First-principles data

Y3InSe6 in Cmc21 was studied in r2SCAN+rVV10, where its calculated density equals 5.34 g/cm3, its energy above the convex hull of competing phases equals 17 meV atom⁻¹ and its cohesive energy equals 4.98 eV per atom.